First-principles data

According to r2SCAN+rVV10, AgBi2I3O2 [I4/mmm, #139] has a modulus of rigidity (G) of 19 GPa and an elastic modulus of 49 GPa.